Computed values

compound; space group; case; theory; formation energy with the Fermi level at midgap [eV]
Cu2HgSnTe2Se2; C2, No. 5; Mg incorporated on the Cu sublattice, under the most favorable growth conditions for the defect; r²SCAN+rVV10 with HSE06 band edges; 0.53